Calculated properties

crystal & case & theory & remark & result \\
\hline
gas-phase oxidative addition CuCp + CH4 → CuH(CH3)Cp & - & r2SCAN-D4 on a saddle from the learned potential OrbMol-v2 & not checked against measurements; DFT didn't confirm this saddle & E(TS) − E(separated reactants), triplet path 234.4 kJ mol⁻¹ \\
gas-phase reaction Hf(N(CH3)2)3Cp + cyclo[OSiH2OSiH2] → Hf(OSiH2OSiH2(cyclo[CHCHCHCHCH]))(N(CH3)2)3 & second reactant: a molecular model of a siloxane ring of two Si; surface modeled: silica & r2SCAN-D4 on a saddle from the learned potential OrbMol-v2 & not checked against measurements; DFT didn't confirm this saddle & relative electronic energy ΔE of the singlet TS (separated reactants as zero) 41.9 kJ mol⁻¹ \\
reaction RuF5(g) + SiH3N(CH3)2(g) → Ru(N(CH3)2)F4(g) + SiH3F(g) (ligand exchange) & - & PW6B95-D3(BJ) on a saddle from the learned potential OrbMol-v2 & not checked against measurements; DFT didn't confirm this saddle & E$_{elec}$(TS) − E$_{elec}$(separated reactants) on the doublet surface -95.1 kJ mol⁻¹ \\
gas-phase formation of PtH$_2$F$_4$ and HF from PtHF$_5$ and H$_2$ by protonolysis & - & PBE0-D3(BJ) on a saddle from the learned potential OrbMol-v2 & not checked against measurements; DFT didn't confirm this saddle; a species has a lower, rearranged form; strong spin-orbit coupling is left out & electronic energy of the step 1 of 2 transition state on the triplet surface relative to separated reactants 22.6 kJ mol⁻¹ \\
CoCl$_2$ + SiCl$_2$ → Co(SiCl$_3$)Cl (insertion, gas phase) & - & r2SCAN-D4 on a saddle from the learned potential OrbMol-v2 & not checked against measurements; DFT didn't confirm this saddle & transition-state electronic energy relative to the separated reactants (quartet path) -110.3 kJ/mol \\
ligand-exchange pathway from CuI + TiCl$_4$ to CuCl + TiCl$_3$I in the gas phase & - & PW6B95-D3(BJ) on a saddle from the learned potential OrbMol-v2 & not checked against measurements; DFT didn't confirm this saddle & saddle-point electronic energy relative to the reactant asymptote on the singlet PES (step 1 of 2) -59.1 kJ mol⁻¹ \\
reaction of ReCl$_5$ with SiH$_2$Cl$_2$ to form Re(SiHCl$_2$)Cl$_4$ and HCl in the gas phase & - & r2SCAN-D4 on a saddle from the learned potential OrbMol-v2 & not checked against measurements; DFT didn't confirm this saddle; strong spin-orbit coupling is left out & E(TS) − E(separated reactants), triplet path 92.9 kJ mol⁻¹ \\
gas-phase ligand exchange Cu(P(CH3)3)(acac) + Si2H6 → CuH(P(CH3)3) + CH3C(O)CHC(CH3)OSiH2SiH3 & acac: acetylacetonate & PW6B95-D3(BJ) on a saddle from the learned potential OrbMol-v2 & not checked against measurements; DFT didn't confirm this saddle & relative electronic energy ΔE of the singlet TS (separated reactants as zero) 55.9 kJ mol⁻¹ \\